Si dangling bond (backed by three C) with B in place of the Si near the interface of nitrided SiO2 on the polar faces of 4H-SiC, 0.7 Å into the 4H-SiC from interface 1 (4H-SiC Si face (0001), SiO₂ nitrided) by HISS (remark: one site in one model; not checked against measurements) => passivation reaction energy (negative if exothermic) exchanging atoms with α-rhombohedral B and Si (Fermi level at mid-gap of 4H-SiC) -0.27 eV